| Formula | System | Functional | Remark | Result |
|---|---|---|---|---|
| a-SiO2 with a Si-CH3 coverage of 4.1 nm⁻² | full inhibitor layer of aniline (bound by aniline → C6H6N* + H*, opening a bond of the surface), surface cell area 1.45 nm², 2.8 molecules nm⁻² | r²SCAN+rVV10 | this method missed its lab check on layers' densities and losses; one patch of a glass that a learned potential made; sensitive to the site; the slab may have a lower form; this layer may not form | layer-averaged reaction energy per molecule -0.64 eV; reaction energy of re-inserting the least stable molecule into the layer -0.11 eV |
| NH3 adsorbed on the bare (111) facet of Cu | molecular adsorbate, areal density 1.14 nm⁻² | RPBE | - | shortest bond length between an N atom of the adsorbate and an Cu atom of the surface 2.19 Å |